Calculated properties

Crystal & Space group & System & Theory & Critical temperature for disordering predicted by a machine-learned interatomic potential's cluster expansion [K] & Fraction of antisite defects at 1000 K (ML potential cluster expansion) [%] & Energy of ordering from the cluster expansion of a machine-learned force field [meV/atom] \\
\hline
Ni2BeSi2 & P-3m1 & pair: Be Si & PET-OMATPES, in a cluster expansion on structures that the potential relaxed and DFT didn't & 1842 & 1.2 & 78 \\
scandium copper silicide (ScCu$_2$Si$_2$) & No. 139 & pair: Cu Si & PET-MAD, in a cluster expansion on structures that the potential relaxed and DFT didn't & 3452 & 0.0 & 226 \\